Simulation summary

ZrTiS3Se (P3m1) was studied in rev-vdW-DF2, where its electronic density of states near the Fermi level (within about 0.4 eV) equals 0.286 states/eV per atom.